Simulation summary

TaRuAs (space group F-43m)
functional: DFT-PBEsol
electron band mass: 0.25 m_0

GaAl5 (space group #65)
functional: DFT-r2SCAN
volume per atom: 16.0 Å³/atom

NiZnScY (space group #216)
functional: DFT-PBEsol
volume per atom: 18.4 Å³/atom

AlSiCN (space group #156), -2.4% uniaxial strain along [11-20], other dimensions held
functional: DFT-HSE06
calculated band gap: 4.25 eV

AgPdRhTi (space group #47)
functional: DFT-HSE06
volume per atom: 14.9 Å³/atom

ZrHfSi (space group #129)
functional: N12
average DOS within approximately ±0.2 eV of the Fermi level: 0.604 states/eV per atom
G_VRH: 73.95 GPa
polycrystalline Young's modulus (Hill): 189.4 GPa
elastic constant C11: 189.7 GPa
elastic constant C12: 130.8 GPa
elastic constant C13: 85.03 GPa

PtOsCaSi2 (space group #119)
functional: HSE12
calculated band gap: 0.00 eV

SnO (space group #186)
functional: r2SCAN+rVV10
lowest zone-center optical phonon frequency (negative if imaginary): 46.15 cm⁻¹